Calculated properties

Crystal; Symmetry; Method; Result
Y2FeAlO6; P21/c; r2SCAN+U; "elastic stiffness C44 141 GPa; elastic stiffness C55 113 GPa; elastic stiffness C66 95.6 GPa; elastic stiffness C15 -2.2 GPa; elastic stiffness C25 -8.3 GPa; elastic stiffness C35 10.8 GPa"
SrHfS3; C2/m; r2SCAN; "principal component of the electric field gradient at the strontium site -3.62 ×10²¹ V/m²; EFG asymmetry parameter η at the Sr site 0.20; magnitude of the Sr quadrupole coupling constant 26.7 MHz; highest-frequency Sr NQR line 4.43 MHz; principal component of the electric field gradient at the hafnium site -6.31 ×10²¹ V/m²; EFG asymmetry parameter η at the Hf site 0.84"
MnNi5Zn4; P4/mmm; r2SCAN; "d(log moment)/d(log volume) 0.66; incompressibility K 164 GPa"
La8Ni2C; C2/m; r2SCAN; "G-modulus 13.0 GPa; Young's modulus of elasticity 32.7 GPa; Poisson's ratio 0.26; mass density 6.18 g/cm^3; incompressibility K 21.1 GPa; Ranganathan–Ostoja-Starzewski anisotropy index 0.93"
C8H8Br2CdN2S2; P-1; r2SCAN+rVV10; "G-modulus 6.4 GPa; Young's modulus of elasticity 16.6 GPa; Poisson's ratio 0.30; mass density 2.56 g/cm^3; incompressibility K 12.9 GPa; Ranganathan–Ostoja-Starzewski anisotropy index 5.5"
Sc4PdSnO; Cmcm; r2SCAN; "imaginary part of the interband dielectric function at 3 eV 9.7; imaginary part of the interband dielectric function at 5 eV 7.7"
CsNiPS4; I4/mcm; r2SCAN+rVV10; "electron DOS mass m_de 2.1 m_e; N_C (300 K) 7.6e+19 per cm³; CB1–CB2 separation 0.30 eV; hole effective mass m_h* 5.2 m_e; hole DOS mass m_dh 9.3 m_e; hole effective density of states (Nv) at 300 K 7.1e+20 per cm³"
Sn(NH3)2F4; P21/c; r2SCAN+rVV10; "average atomic basin volume of tin from Bader analysis 9.9 Å^3; average atomic basin volume of nitrogen from Bader analysis 14.2 Å^3; average atomic basin volume of hydrogen from Bader analysis 2.8 Å^3; average atomic basin volume of fluorine from Bader analysis 15.6 Å^3"
Cr2AlC MAX phase; P63/mmc; r2SCAN; mean atomic spin moment of chromium including its induced spin density 1.38 μ_B
Sc3CoRu2Sn3; P-62m; r2SCAN; density of states at the Fermi energy including spin-orbit interaction 0.61 per eV per atom
Ni9In2Sb; P4/mmm; r2SCAN; maximum spin moment within an atomic sphere 0.37 μ_B
RbKMg2P2; P4mm; r2SCAN+rVV10; "effective mass of electrons in the (001) plane 0.23 m_e; m_e*[001] 0.26 m_e"
Li2CeYTe4; P2/m; r2SCAN+rVV10; "electron effective mass m_e* at 6° from c 0.48 m_e; electron effective mass along [010] 0.52 m_e; CB effective mass m_e* at 6° from the a* direction 0.58 m_e"
AgHf4Te8; F-43m; r2SCAN+rVV10; "average Bader charge of Ag 0.13 e; average Bader charge of Hf 1.81 e; average Bader charge of Te -0.92 e"
YAgTeS; P21; r2SCAN+rVV10; "occupied Te 5p band center relative to the valence band maximum -2.63 eV; number of 3p electrons per sulfur atom in filled states 4.8; occupied S 3p band center relative to the valence band maximum -3.70 eV"
RbFeCr2O8; Pnma; r2SCAN+U; "average Bader charge of Rb 0.91 e; average Bader charge of Fe 2.04 e; average Bader charge of Cr 2.21 e; average Bader charge of O -0.92 e"
K3InBi2; Ibam; r2SCAN shifted to the HSE06 gap with spin–orbit coupling; "static refractive index n(0) 3.65; high-frequency relative permittivity 13.3; real part of the complex refractive index at 589 nm 2.95; birefringence in the long-wavelength limit 0.426; birefringence at 589 nm 0.507; direct-transition absorption onset at α = 1 × 10⁴ cm⁻¹ 0.27 eV"
Ba8GaN2; C2/m; r2SCAN+rVV10; "elastic stiffness C44 5.0 GPa; elastic stiffness C55 5.1 GPa; elastic stiffness C66 3.1 GPa; elastic stiffness C15 0.7 GPa; elastic stiffness C25 -0.5 GPa; elastic stiffness C35 0.6 GPa"
CaLa3Sb4; Pm-3m; r2SCAN+rVV10; cell volume per atom 34.3 Å3/atom
K2TeF6; P31c; r2SCAN; "minimum Te–F interatomic distance 1.97 Å; minimum K–F interatomic distance 2.64 Å"
Ba2Pd3AgGe4; P-4m2; r2SCAN; "Re ε_r at 633 nm wavelength -9.7; imaginary relative permittivity (2nk) at 633 nm 11"
Ba3PTe; P21/m; r2SCAN+rVV10; "number of 5p electrons per barium atom in filled states 6.0; barium 5p band centre (filled states only, Fermi level at zero) -14.16 eV; number of 3p electrons per phosphorus atom in filled states 5.0; phosphorus 3p band centre (filled states only, Fermi level at zero) -1.56 eV; number of 5s electrons per tellurium atom in filled states 1.9; tellurium 5s band centre (filled states only, Fermi level at zero) -11.16 eV"
CoZnIn; Pmmm; r2SCAN; "elastic stiffness C11 194 GPa; elastic stiffness C12 52.1 GPa; elastic stiffness C13 68.3 GPa; elastic stiffness C22 153 GPa; elastic stiffness C23 27.6 GPa; elastic stiffness C33 213 GPa"
RbKMn2Br6; C2/c; r2SCAN+U+rVV10 shifted to the HSE06 gap; "static refractive index n(0) 1.71; high-frequency relative permittivity 2.91; real part of the complex refractive index at 589 nm 1.74; birefringence in the long-wavelength limit 0.020; birefringence at 589 nm 0.021; V_d 31"
TiW2Mn; F-43m; r2SCAN; "CIELAB lightness L* 82; a* value 0.00; CIE 1976 b* coordinate 6; colour coordinate C* (CIELAB) 6"
CdZnTe2; P3m1; r2SCAN+rVV10; "effective mass of electrons in the (001) plane 0.11 m_e; m_e*[001] 0.13 m_e"
Na3Y2US6; C2/m; r2SCAN shifted to the HSE06 gap; "refractive index n at 32° from [010] (λ = 589 nm) 1.93; refractive index at 589 nm for light polarized at 32° to a 2.02; refractive index (589 nm, nearly ⊥ ab plane) 2.13"
Sr3Pd3In; Cmcm; r2SCAN; "average atomic basin volume of strontium from Bader analysis 21.1 Å^3; average atomic basin volume of palladium from Bader analysis 31.0 Å^3; average atomic basin volume of indium from Bader analysis 29.1 Å^3"
Ca2SmTaO6; Pc; r2SCAN; heat of formation -3.44 eV/atom
CsThReN4; P21/m; r2SCAN shifted to the HSE06 gap; "static refractive index n(0) 2.23; high-frequency relative permittivity 4.96; real part of the complex refractive index at 589 nm 2.34; birefringence in the long-wavelength limit 0.286; birefringence at 589 nm 0.354; V_d 15"
Bi2OS2; Cmc21; r2SCAN shifted to the HSE06 gap; "static refractive index n(0) 3.12; high-frequency relative permittivity 9.75; real part of the complex refractive index at 589 nm 3.60; birefringence in the long-wavelength limit 0.306; birefringence at 589 nm 0.437; direct-transition absorption onset at α = 1 × 10⁴ cm⁻¹ 2.37 eV"
CaY2Zn9; R-3m; r2SCAN; "unscreened Drude plasma energy 4.90 eV; lowest principal unscreened plasma frequency 4.49 eV; lowest plasmon frequency 12.95 eV; plasmonic FOM (−Re ε/Im ε) at 633 nm 0.97; total solar absorptance of an opaque surface 33 %; visible light transmittance of a 10 nm film 40 %"